DFT results

DD-RSH-CAM gives AlO4Ta (P2/c) (at the lattice parameters of AlVO4) a calculated band gap of 6.65 eV.

DFT (r2SCAN) predicts that Ag2Al2La (I4/mmm) (external pressure of 6 GPa) has a DOS near EF (about ±0.2 eV) of 0.547 states/eV per atom.

DFT (r2SCAN) predicts that Nb2Pt (I4/mcm) (external pressure of 9 GPa) has a lowest q = 0 optical phonon frequency ν_opt (minus sign if imaginary) of 89.20 1/cm.

DFT-PBEsol predicts that AsGa2N (P3m1) has a cell volume per atom of 16.6 Å³ per atom.